First-principles data

BaPd(PO4)2 (C2/m, #12) by r2SCAN with spin–orbit coupling (remark: The undoped crystal's own electrons and holes change the coefficient by 10 μV/K or more up to 10¹⁸ per cm³ at 900 K, and the second set's often at heavier doping and lower temperature too. Those values hang on the gap, and on giving electrons and holes the same relaxation time. r2SCAN usually makes a gap too narrow. HSE06 gives these bands a gap of 2.62 eV) → undoped carriers of each sign (600 K) 2.6e+15 per cm³, undoped carriers of each sign (900 K) 2.9e+17 per cm³
RbNdS2 (R-3m) by r2SCAN+rVV10 → mean phonon frequency (Rb) 83 cm-1, mean phonon frequency (Nd) 110 cm-1, mean phonon frequency (S) 209 cm-1
ZrSnO4 (Cmmm, #65) by r2SCAN meta-GGA → rms displacement along one axis at 0 K (Zr) 0.033 Å, rms displacement along one axis at 0 K (Sn) 0.030 Å, rms displacement along one axis at 0 K (O) 0.054 Å
TaSbO4 (Pnna, #52), electron carriers by HSE06 with spin–orbit coupling → highest power factor over relaxation time (300 K) 15 ×10¹⁰ W/(m K² s), highest power factor over relaxation time (600 K) 35 ×10¹⁰ W/(m K² s), highest power factor over relaxation time (900 K) 48 ×10¹⁰ W/(m K² s)